Computed values

At the PBEsol+SOC level, CsZn4P2As (P4/mmm) shows a formation energy of -0.3 eV per atom.